Computed values

HSE06 run on Dy3TaO7 (C2221) finished: bulk modulus in HSE06 = 153 GPa, shear modulus in HSE06 = 90 GPa, Young's modulus in HSE06 = 226 GPa
HSE06+D3 run on InScS3 (Cmc2_1, No. 36) finished: bulk modulus in HSE06 = 47 GPa, shear modulus in HSE06 = 22 GPa, Young's modulus in HSE06 = 58 GPa